crystal; space group; system; theory; remark; V_rel (q = 0) [Å³]
alpha-quartz SiO2; P3221; N on O's site next to Zr on Si's site, in its lowest form at each charge; r2SCAN; "the pair may not be bound; not checked against measurements"; 24.8